monoclinic ordered Hg₀.₅Cd₁.₅PI (P2₁) | the learned potential PET-MAD, at its own relaxed structure and not DFT's | volume V after geometry optimisation with a machine-learned force field: 33.11 Å³/atom | ML-potential energy of formation for structures optimised with the same potential: -0.386 eV atom⁻¹ | formation energy with respect to competing phases, with relaxations and energies from the same ML interatomic potential: -9 meV atom⁻¹